Calculated properties

SiO2, (10-11) film, about 14 Å thick by HSE06 -> calculated smallest valence-to-conduction band gap at the same k-point 3.930 eV
triclinic GaIn4Mg2 (#1) by SG4 -> density of states within about 0.4 eV of the Fermi energy 0.412 states/eV per atom
chalcopyrite magnesium silicon phosphide (#122), Rh_{Si} center, 1 in 10 by PBEsol+DMFT -> largest persistent d-electron local moment in the paramagnet 0.251 μB, maximum equal-time d-shell moment 1.178 μB
tetragonal Ir2CaSiGe (#129), (100) surface, 4.1 Å film by LDA -> work function 4.3 eV
Sr2Ga2Ge (C2/m), neutral Kr interstitial, 30-atom cell, from the pure elements by PET-OMat-S (machine-learned potential) -> E_f 1.8 eV
hexagonal Al3CoLa3Si2 (#189), (10-10) surface, 18.4 Å film by BLYP -> density of states within about 0.2 eV of the Fermi energy 0.542 states/eV per atom
tetragonal TiCu2Li2S4 (#121), (001) surface, 16.8 Å film by PBEsol -> calculated E_g 1.7 eV
tetragonal Ir2BaAs2 (#139), (100) surface, 6.1 Å film by r²SCAN+rVV10+SOC -> calculated E_g 0.0 eV
cubic Al2PbSrO6 (#225) by PBEsol+D3(BJ) -> density of states within about 0.4 eV of the Fermi energy 0.583 states/eV per atom, G_VRH 89.47 GPa, isotropic Young's modulus in the Voigt–Reuss–Hill (VRH) scheme 228.6 GPa, polycrystalline Poisson's ratio ν (Hill average) 0.277, aggregate compressional wave velocity V_P 6.419 km s⁻¹, polycrystalline shear wave velocity 3.563 km s⁻¹
Hf3VN (Cmcm) by SevenNet-0 (machine-learned potential) -> G_VRH 32.55 GPa, isotropic Young's modulus in the Voigt–Reuss–Hill (VRH) scheme 90.57 GPa, highest Γ-point phonon frequency of the simulation cell 455.0 cm-1, polycrystalline Poisson's ratio ν (Hill average) 0.391, aggregate compressional wave velocity V_P 3.905 km s⁻¹, polycrystalline shear wave velocity 1.649 km s⁻¹
rhombohedral Rh4SiP (#166), As_{P} center, 1 in 4 by r2SCAN -> substitution energy E_sub 1.1 eV
LiTlZnSe2 (C2/m), neutral Zn-on-Tl antisite, 30-atom cell by r2SCAN -> calculated largest spacing between adjacent energy levels near the Fermi level 1.140 eV, calculated HOMO-LUMO energy gap ΔE_HL 0.000 eV
InSbSe3, V_{Se}^{×} center (next to 1 In and 2 Sb) in a sheet, 20-atom cell by HSEsol (remark: doubtful) -> calculated largest spacing between adjacent energy levels near the Fermi level 0.390 eV
kotoite-type Mn3B2O6 by r²SCAN+rVV10 (remark: not the ground state) -> maximum local spin moment 4.416 μB
tetragonal Co4ZrP2 (#136), (001) surface, 8.7 Å film by PBEsol+DMFT -> largest persistent d-electron local moment in the paramagnet 0.579 μB, maximum equal-time d-shell moment 1.510 μB, effective mass enhancement 1.692
hexagonal Al3Zn4 (#176), V_{Zn}^{×} center (next to 3 Al and 9 Zn), 28-atom cell, Al-rich by optB86b-vdW (remark: doubtful: it includes the strain energy of another functional's geometry) -> E_f 0.1 eV
tetragonal Ga3Ta5 (#140), (100) surface, 10.2 Å film by r2SCAN -> work function 4.5 eV
Al6PAs5 (C222), Si substituting for Al (next to 3 As and 1 P), 1 in 12 by r2SCAN -> calculated largest spacing between adjacent energy levels near the Fermi level 1.559 eV, calculated HOMO-LUMO energy gap ΔE_HL 0.000 eV
orthorhombic TaTlFr2O4 (#44) by LDA -> enthalpy of formation -2.2 eV/atom
orthorhombic Au5Ta (#38), Zr_{Ta} center, 1 in 6 by r²SCAN+SOC -> density of states within about 0.4 eV of the Fermi energy 0.492 states/eV per atom
tetragonal ordered Cd0.8Hg0.2Te (#119), (100) surface, 4.6 Å film by PBEsol -> E_vac − E_VBM 5.3 eV
Sr2Ag4Zn3In (P-4m2), neutral Zn vacancy (4-fold site), 30-atom cell by r2SCAN -> average outward relaxation of the first-neighbor shell around the defect 0.071 Å, largest atomic shift in the host crystal 0.125 Å
trigonal In3Pt2 (#164) by PBEsol -> enthalpy of formation -0.5 eV/atom
CaYPt4Sn2 (P-6m2), neutral Sn vacancy, 32-atom cell, from the pure elements by mBEEF (remark: doubtful: it includes the strain energy of another functional's geometry) -> E_f 3.0 eV